Computed values

Crystal, Symmetry, Method, Effective mass of electrons [m_0]
AlLaSe2, P21, rMS-RPBEl, 0.52